DFT results

r2SCAN+rVV10 gives the reaction O-H* + SiHMe(OEt)2 → O-SiHMe(OEt)* + EtOH (first ligand exchange) on amorphous SiO₂ surface with an OH density of 4.1 nm⁻² (cell cross-section 1.45 nm² parallel to the surface) (remark: one patch of a glass that a learned potential made) a ZPE correction to the activation barrier, relative to the adsorbed state of -0.08 eV, a zero-point correction to ETS, with the separated reactants as the zero of energy of -0.04 eV, a change in zero-point energy on adsorption, before reaction of 0.04 eV and a ZPE contribution to the overall reaction energy, with reactants and products both at infinite separation of 0.02 eV.
r2SCAN+rVV10 predicts that the reaction H2O(g) → OH* + H* (dissociative adsorption) at neighbouring atoms of two dimers in one row (bare Si and bare Si) on otherwise hydrogen-covered silicon (001)-(2×1) surface (cell cross-section 2.36 nm² parallel to the surface) has a ZPE correction to the activation barrier, relative to the adsorbed state of -0.12 eV, a zero-point correction to ETS, with the separated reactants as the zero of energy of -0.04 eV, a change in zero-point energy on adsorption, before reaction of 0.08 eV and a change in zero-point energy from the separated reactants to the product of 0.01 eV.